{"formula": "bare Pt(111)", "case": "surface Pt atom (bonded to 9 Pt, and to Hf of the adsorbate; 0.1 Å above the adsorbate-free surface's top heavy atom; one of 2 alike) beside the adsorbed product of the step Hf(NMe2)4 → Hf(NMe2)3* + NMe2*, coverage 0.94 per nm²", "xc": "RPBE ΔSCF on r²SCAN+rVV10 geometries", "remark": "its lab check passed, but had no case like this; the program warned about the relaxation's electronic state; the product may have lower forms", "Pt 4f7/2 core-level binding energy relative to EF (calibrated against one experimental peak) [eV]": 70.96, "Pt 4f7/2 chemical shift referenced to the substrate's own Pt 4f7/2 line [eV]": -0.11}